H1 I2 Lu1 [P6₃/mmc] by r2SCAN+rVV10 → calculated lowest direct energy gap with spin–orbit effects 3.39 eV
O12 Pt1 Sr4 Zr3 [P1̄] by DFT-r2SCAN → calculated lowest direct energy gap with spin–orbit effects 2.23 eV
Cd2 Se1 Te2 Zn1 [Cmc2₁] by r2SCAN+rVV10 → calculated lowest direct energy gap with spin–orbit effects 1.12 eV
CsBi2CuBr8 [P-1] by r2SCAN+rVV10 → calculated lowest direct energy gap with spin–orbit effects 1.20 eV
β-PtO₂ [Pnnm] by DFT-r2SCAN → calculated lowest direct energy gap with spin–orbit effects 1.07 eV
As1 Br1 F6 Hg1 [P1] by r2SCAN+rVV10 → calculated lowest direct energy gap with spin–orbit effects 2.37 eV
Bi1 O3 Sb1 [Pnnm] by r2SCAN+rVV10 → calculated lowest direct energy gap with spin–orbit effects 2.88 eV
I1 O3 Sc1 Sr2 [P4/nmm] by r2SCAN+rVV10 → calculated lowest direct energy gap with spin–orbit effects 4.00 eV
Ge1 Pd1 Te3 [C2/m] by r2SCAN+rVV10 → calculated lowest direct energy gap with spin–orbit effects 0.37 eV
In2 Mg1 Te4 [R3̄m] by r2SCAN+rVV10 → calculated lowest direct energy gap with spin–orbit effects 0.42 eV
BiAsS3 [Pnma] by r2SCAN+rVV10 → calculated lowest direct energy gap with spin–orbit effects 0.98 eV
Cu2 S4 Sn1 Zn1 [I4̄] by DFT-r2SCAN → calculated lowest direct energy gap with spin–orbit effects 0.47 eV